Formula; Symmetry; Theory; Magnetization M [μB per atom]
PbNaBrF2; Cmcm; r2SCAN+rVV10; 0.00
BiBa2O3I; P2/m; r2SCAN+rVV10; 0.00